Ni2MnPtO8 [P2/m]; r²SCAN+U; quadrupole coupling size (Mn): 25.3 MHz; highest NQR line (Mn): 7.45 MHz